First-principles data

Crystal & System & Method & Remark & Hf-177 isotropic HFCC [MHz] & ¹⁷⁷Hf anisotropic hyperfine parameter b (A∥ = a + 2b) [MHz] \\
\hline
m-HfO$_2$ & H at an interstitial site adjacent to F at an interstitial site ($\mathrm{H_{i}}$–$\mathrm{F_{i}}$), charge -1, spin 1/2, about C1 symmetry, nucleus: Hf with 7 O at 2.08 to 2.27 Å and 1 H at 2.42 Å, with the most spin & HSE06 hybrid DFT & hardly checked against measurements for such a metal; this charge is never the stable one; the orbital term is left out, and may be large; the isotropic part lacks core polarization & -20.2 & 6.33 \\